Calculated properties

crystal; symmetry; method; result
AlNbB₄; No. 191; DFT-r2SCAN; "Nb 4d orbital occupancy per atom 4.0; normalized first moment of the occupied Nb 4d projected density of states about E_F -3.93 eV; Al 3p orbital occupancy per atom 1.4; normalized first moment of the occupied Al 3p projected density of states about E_F -8.78 eV; B 2p orbital occupancy per atom 2.6; normalized first moment of the occupied B 2p projected density of states about E_F -5.89 eV"
UPbS₃; No. 62; r²SCAN+rVV10; "Pb 6s orbital occupancy per atom 1.9; normalized first moment of the occupied Pb 6s projected density of states about E_F -7.87 eV; Pb 6p orbital occupancy per atom 1.5; U 6d orbital occupancy per atom 2.3; U 5f orbital occupancy per atom 2.9; normalized first moment of the occupied U 5f projected density of states about E_F -1.26 eV"